Calculated properties

* 2×1-reconstructed Si(001), otherwise H-terminated, reaction GeH3* + H* → GeH2* + H2(g) (elimination from an adsorbed fragment; the group's H leaves with the other site's H, and its Ge atom bonds to that site) at the two atoms of one dimer (Si-GeH3 and Si-H), slab model with a 2.36 nm² lateral cell: rev-vdW-DF2//r2SCAN+rVV10 (remark: not checked against measurements; a lower path may exist; the saddle may be that of another motion) Ea 2.44 eV, Eb,rev referenced to the adsorbed products 1.32 eV
* low-cristobalite SiO2(101) with 4.9 single silanol groups per square nanometre, reaction O-H* + SiPh(OMe)3 → O-SiPh(OMe)2* + MeOH (first ligand exchange), slab model with a 1.63 nm² lateral cell: HSE06-D3(BJ)//r2SCAN+rVV10 (remark: r2SCAN+rVV10 missed its lab check on barriers; a higher saddle may lie on the way) Ea from the adsorbed state 1.26 eV, transition state energy with respect to the isolated reactants 0.00 eV, Eb,rev referenced to the adsorbed products 1.19 eV, energetic span δE, max(Ej − Ei) with state j after state i, desorption included 1.26 eV
* β-Si3N4(0001) with 6.0 NH2 and 6.0 NH per nm², reaction N-H* + CoCp2 → N-Co(C5H5)* + CpH (first ligand exchange), 1.50 nm² cell: HSE06-D3(BJ)//r2SCAN+rVV10 (remark: r2SCAN+rVV10 missed its lab check on barriers; a spin crossing wasn't calculated; its electronic state is in doubt) Ea from the adsorbed state 2.05 eV, transition state energy with respect to the isolated reactants 1.48 eV, Eb,rev referenced to the adsorbed products 0.30 eV, energetic span δE, max(Ej − Ei) with state j after state i, desorption included 2.05 eV
* otherwise H-covered Si0.5Ge0.5(001)-2×1, reaction SiHCl3(g) → SiHCl2* + Cl* (dissociative adsorption) at the two atoms of one dimer (bare Si and bare Si), 2.46 nm² cell: RPBE//r2SCAN+rVV10 (remark: r2SCAN+rVV10 missed its lab check on barriers; one random arrangement of the alloy) Ea from the adsorbed state 0.18 eV, transition state energy with respect to the isolated reactants 0.46 eV, backward reaction barrier 1.92 eV, overall reaction barrier, maximum energy rise from any state to a subsequent state 0.46 eV